Simulation summary

Q: What does r²SCAN on r²SCAN+rVV10 geometries give for intact adsorbed InCl3 on (101)-oriented α-cristobalite SiO2 with a single-silanol surface concentration of 4.9 × 10¹⁴ cm⁻² (areal coverage of 0.61 per square nanometer)?
A: The change in vacuum level on adsorption (after minus before) is 0.38 eV.